First-principles data

cobalt difluoride (P4$_2$/mnm)
functional: r2SCAN+rVV10
theoretical density: 4.70 g/cm3
decomposition energy (negative if stable): -321 meV/atom
cohesive energy per atom: 4.51 eV/atom
lab value: density = 4.46 g/cm³ (298 K), cohesive energy = 4.37 eV per atom (heats of formation)

NaCu$_2$CmF$_8$ (I422)
functional: r2SCAN
volume: 12.9 Å3/atom

CsCuF$_4$ (I4/mcm)
functional: r2SCAN
theoretical density: 4.81 g/cm3
decomposition energy (negative if stable): -22 meV/atom
cohesive energy per atom: 3.55 eV/atom

Al$_2$V$_3$Mo$_7$O$_{18}$ (P1)
functional: r2SCAN+U
theoretical density: 5.90 g/cm3
decomposition energy (negative if stable): 40 meV/atom

CuCo$_3$O$_6$ (R3)
functional: PBE
shear elastic modulus: 108 GPa
E: 280 GPa

vanadyl molybdate (P4/nmm)
functional: PBEsol
energy width of the frontier d-orbital band: 1.47 eV
t$_{max}$ (frontier d bands): 0.179 eV
dimensionality of the strong-hopping network: 2
spread in frontier d-orbital energies ε$_d$: 0.00 eV

Sc$_5$MnSi$_2$ (Cmcm)
functional: PBE
volume: 19.7 Å3/atom

strontium metaborate (C2/c)
functional: r2SCAN+rVV10
shear elastic modulus: 38 GPa
E: 99 GPa

CsCrICl$_2$ (P4$_2$/mcm)
functional: r2SCAN+U
ΔH$_f$: -1.48 eV/atom

HgSiN2 (Pna21)
functional: r2SCAN
theoretical density: 8.71 g/cm3
decomposition energy (negative if stable): 414 meV/atom
cohesive energy per atom: 4.01 eV/atom

VO(OH) (Pmn21)
functional: r2SCAN+rVV10
theoretical density: 4.31 g/cm3
decomposition energy (negative if stable): 12 meV/atom
cohesive energy per atom: 5.34 eV/atom
Fermi-level density of states: 0.32 per eV per atom
lab value: VO(OH) (montroseite, Pnma): density = 4 g/cm³

TiGeSb (P4/nmm)
functional: r2SCAN
ΔH$_f$: -0.45 eV/atom